We ran r²SCAN on N at the S position (N<sub>S</sub>) (next to 1 Cu, 1 Mn and 2 Zr) in ZrMnCuS<sub>4</sub> in Imma, #74 (1/16 substitution) and found that its unit-cell parameter a is 7.168 Å, its length of lattice vector b is 7.263 Å, its unit cell dimension c is 9.953 Å, its average nearest-neighbor distance at the 4-coordinate dopant site is 2.069 Å and its relative change in mean atomic volume is -3.689 %.
We ran r²SCAN on ZnPtSr in P-6m2, #187 and found that its unit-cell parameter a is 4.337 Å and its unit cell dimension c is 4.357 Å.